DFT results

DFT (PBEsol) predicts that NaCl-type yttrium monoarsenide (-1.5% (001) biaxial strain) has an average DOS within approximately ±0.2 eV of the Fermi level of 0.117 states/eV per atom, a ħω_p (directional average) of 2.653 eV, a Drude ħω_p (c-axis component) of 2.612 eV, a bulk resistivity × MFP, directional mean of 52.48 10⁻¹⁶ Ω m², an in-plane ρ$_{0}$ × λ (⊥ c) of 51.54 10⁻¹⁶ Ω m² and a product of resistivity and electron mean free path along the c direction of 54.47 10⁻¹⁶ Ω m².
MS2 gives C15 CaIr2 (Fd-3m) an average DOS within approximately ±0.2 eV of the Fermi level of 0.936 states/eV per atom.